[r2SCAN+rVV10] PHF₂ (P2₁2₁2₁): electron effective mass = 0.84 m_0
[r²SCAN] VO₂F (P1): electron effective mass = 3.60 m_0